According to DFT-PBE, the (010) surface of Li2ScBiS4 (space group C2/m) (9.5 Å film) has a calculated E_g of 1.19 eV.

At the optB88-vdW level, HfTa2WO8 (space group P-1) shows a calculated E_g of 0.00 eV.

At the HSE06@PBE level, CsTlClBr (space group P4mm) shows a calculated E_g of 3.69 eV.

According to HSEsol, ordered CdSe0.5Te0.5 (11-20) (space group P3m1) (6.6 Å slab) has a calculated E_g of 2.57 eV.